First-principles data

We ran r2SCAN meta-GGA on Pt at the [1-210](10-12) STGB in hcp Ru (tilt axis [1-210], boundary plane (10-12)) (substitutional at the most open Ru site, one solute per 0.69 nm²) (remark: this method missed its lab check) and found that its ΔE_seg (bulk Ru substitutional reference, negative = exothermic segregation) is -0.18 eV.